{"compound": "W at the Σ5 (310)[001] symmetric tilt grain boundary in fcc Cu", "system": "substituting for Cu, 4.95 solute atoms per nm²", "method": "DFT (r2SCAN)", "minimum W-Cu internuclear distance [Å]": 2.63, "net atomic charge of the W solute from Bader analysis [e]": 0.72, "grain boundary expansion relative to the clean boundary, measured along the boundary normal [Å]": 0.10}